DFT results

Within the mean of r2SCAN and BEEF-vdW, oxygen adsorbed on Ir(111) strained by +4.5% is found to have a O adsorption energy at 1/4 ML of -2.06 eV, a change in work function at 1/4 ML of -0.026 eV, a upright O vibration at 1/4 ML of 397 cm⁻¹ and an energy of swapping the top two layers under oxygen of 0.00 eV/atom.